titanium molybdenum boride Ti3Mo3B4 in Amm2, #38 | r2SCAN | total magnetic moment per atom 0.00 Bohr magnetons per atom